DFT results

| crystal | space group | system | theory | remark | result |
|---|---|---|---|---|---|
| ScSbSe2Te | Cm | - | DFT-LDA | doubtful: it includes the strain energy of another functional's geometry | ΔHf -0.84 eV/atom |
| Lu2Sc2HfN4 | Cm | - | DFT (r2SCAN) | - | volume 13.7 Å³/atom |
| AgBSe2 | P-1 | - | rVV10 | without LO-TO splitting | top zone-centre optical mode 807 cm^-1 |
| beta-cristobalite-type GeO2 | I-42d | (110) surface plane, slab thickness = 7.2 Å | DFT (PBEsol) | - | EA 5.93 eV |
| Bi2TeSe3Cl8 | P1 | - | GW (G0W0@r2SCAN) | - | theoretical E_gap 2.71 eV |
| TaWO4 | - | (100) surface slab, approximately 8 Å in thickness, {001}-oriented with respect to the parent tetragonal axes | hybrid DFT (HSE06) | doubtful: this k-mesh is coarse for a metal | vacuum work function 2.89 eV |
| Li2TlAsS4 | I-42m | (100) surface plane, slab thickness = 13.2 Å | hybrid DFT (HSE06) | - | E_surf 0.22 J/m^2 |
| SrInAlGe2 | P3m1 | (11-20) surface plane, slab thickness = 6.5 Å | DFT-LDA | doubtful: it includes the strain energy of another functional's geometry | E_surf 0.83 J/m^2 |
| VCrRuGa | F-43m | (110) surface plane, slab thickness = 8.4 Å | rev-vdW-DF2 | doubtful: it includes the strain energy of another functional's geometry | E_surf 2.30 J/m^2 |
| GaBAs2 | P3m1 | (11-20) surface plane, slab thickness = 14.6 Å | hybrid DFT (HSE06) | - | E_surf 0.32 J/m^2 |
| Ta3NbC | C2/m | (110) surface plane, slab thickness = 9.4 Å | DFT (r2SCAN) | - | vacuum work function 3.50 eV |
| CdS | P4_2/mnm | (001) surface plane, slab thickness = 10.4 Å | BEEF-vdW | doubtful: it includes the strain energy of another functional's geometry | E_surf 0.45 J/m^2 |